Computed values

1. B5CSi4Ti10 [No. 6], uniaxial [100] strain of -0.5%: DFT-r2SCAN unit-cell parameter a 5.434 Å, b-axis length 3.139 Å, c 15.65 Å, density ρ 4.114 g cm⁻³, mean NN distance 2.274 Å, minimum first-shell distance around C 2.105 Å
2. Ge3Pb [No. 115], (110) in-plane biaxial strain of +0.5%: MGGAC DOS within ~0.2 eV of EF 0.021 states/eV per atom